| formula | case | method | remark | result |
|---|---|---|---|---|
| wurtzite Zn₀.₆₇Mg₀.₃₃O(0001) thin-film capacitor with its top and bottom Pd(111) electrodes shorted together | monodomain ferroelectric 8 cation layers thick, fcc Pd strained to be commensurate with it, less abundant cation ordered into zigzag chains, sharp interfaces | PBEsol on r2SCAN+rVV10 geometries | the same calculation in HSE06 missed its lab check; sensitive to spin | electron Schottky barrier height with polarization pointing away from the interface 0.34 eV; n-type SBH (polarization into the interface) 0.54 eV; hole Schottky barrier height with polarization pointing away from the interface 1.28 eV; hole Schottky barrier height with polarization pointing toward the interface 1.08 eV |
| AlN(101̄0) surface with each top-layer Al capped by one OH and each top-layer N by one H | band of the antisymmetric Al-N stretch of NH bonded to three Al (2 modes per cell) at the reacting site before the step O-H* + MoO2Cl2 → O-MoO2Cl* + HCl, computational cell 0.9 nm² in area | r2SCAN+rVV10 | not checked against measurements; less sure, as it couples to atoms that were held | infrared intensity per cell for polarization perpendicular to the surface 1.2 km/mol |
| adsorbate-free InAs(001)-β2(2×4) | reaction PH3(g) → PH2* + H* (dissociative adsorption) at the two atoms of one dimer (bare As and bare As), top dimer, 2.96 nm² surface cell | r2SCAN+rVV10 | - | zero-point vibrational contribution to the activation energy out of the adsorbed precursor state -0.13 eV; change in the transition-state energy on including ZPE, versus separated reactants -0.08 eV; zero-point vibrational energy (ZPVE) correction to the adsorption energy of the reactant before it reacts 0.05 eV; change in the product's energy relative to the separated reactants on including ZPE 0.05 eV |
| interstitial oxygen near the interface between amorphous HfO₂ and the underlying amorphous In₂O₃ | 0.0 Å into amorphous HfO₂ from interface 1, bonded to 1 Hf + 2 O at charge +2 and to 2 Hf + 1 In at charge -2 | HSE06 | one site in one model | total spin magnetic moment (q = -2) 0.00 Bohr magnetons; O–Hf bond length, the shortest bond of the O atom, in charge state -2 2.037 Å; intrinsic atomic orbital charge, O atom, q = -2 -0.77 e |